Computed values

When ordered In₀.₆Al₀.₄P [No. 8] is calculated with DFT-PBEsol, the compression modulus is 74 GPa.
When As_Ge in GeSb₄Se₄ [No. 164] (1 in 4) is calculated with DFT (LDA), the computed electronic gap between occupied and empty levels is 0.000 eV.
We ran DFT-r2SCAN on the (11-20) surface of InHf₂N [No. 160] (9.6 Å film) and found that its near-Fermi-level density of states (DOS, window half-width ≈ 0.2 eV) is 0.477 states/eV per atom.
We ran DFT-r2SCAN on AlSc₂Y₃N₆ [No. 12] and found that its lattice parameter a is 5.699 Å, its cell parameter along the b axis is 9.865 Å, its cell parameter along the c axis is 5.677 Å, its calculated density is 5.165 g cm⁻³, its average nearest-neighbor distance ⟨dNN⟩ is 2.272 Å and its angle between the a and c axes of the conventional cell is 109.6 deg.